{"formula": "gas-phase HfI homolysis to Hf and I", "xc": "CCSD(T)//ωB97X-D3(BJ)", "remark": "not checked against measurements; includes a large, rough spin-orbit shift; an atom's spin-orbit lowering may be too small", "dissociation energy at 0 K [eV]": 3.45}